First-principles data

| crystal | symmetry | case | functional | result |
|---|---|---|---|---|
| monoclinic Fe2Ir | C2/m, monoclinic | (100) face, 8.3 Å film | BEEF-vdW | work function 4.76 eV |
| Rb2NaMnF6 | - | thin (100)-oriented layer, about 12 Å thick | AM05 | electron affinity 3.97 eV |